Computed values

Crystal & Symmetry & Method & Remark & Highest zone-center phonon frequency [cm⁻¹] \\
\hline
Li2InRhO4 & P2/m & r²SCAN & without LO-TO splitting & 528 \\
Zr2B & R3m & GGA-PBEsol & without LO-TO splitting & 766 \\